{"compound": "low-cristobalite SiO₂(101) carrying 4.9 single (Q³) SiOH groups per 100 Å²", "system": "reaction O-H* + GeCl4 + H2O → O-GeCl3* + HCl + H2O (first ligand exchange), A_cell = 1.63 nm²", "method": "r2SCAN+rVV10", "highest occupied level of the slab (before the step, relative to vacuum) [eV]": -8.31, "lowest unoccupied level of the slab (before the step, relative to vacuum) [eV]": -1.60, "highest occupied level of the slab (after the step, with any gaseous product gone, relative to vacuum) [eV]": -8.00, "lowest unoccupied level of the slab (after the step, with any gaseous product gone, relative to vacuum) [eV]": -3.18}
{"compound": "CH₃-functionalized silicon (111) with a single Si-CH₃ bond at each outermost atom", "system": "etch step (*Si)3Si(CH3) + HCl(g) → (*Si)3SiCl + CH4(g) (HCl replacing CH3), A_cell = 1.15 nm²", "method": "r2SCAN+rVV10", "remark": "its k-points omit Γ, so the gap may be too wide", "highest occupied level of the slab (before the step, relative to vacuum) [eV]": -4.10, "lowest unoccupied level of the slab (before the step, relative to vacuum) [eV]": -2.71, "highest occupied level of the slab (after the step, with any gaseous product gone, relative to vacuum) [eV]": -4.36}
{"compound": "adsorbate-free (11̄02) surface of alpha-phase Al₂O₃", "system": "etch step PF3(g) → F (on 1 Al) + PF2 (on 2 Al and 1 O) (PF3 breaking its P-F bond), A_cell = 1.22 nm²", "method": "r2SCAN+rVV10", "highest occupied level of the slab (before the step, relative to vacuum) [eV]": -6.57, "lowest unoccupied level of the slab (before the step, relative to vacuum) [eV]": -1.81, "change in the cell's outward dipole (with the products adsorbed, from the surface before the step) [e Å]": -0.12}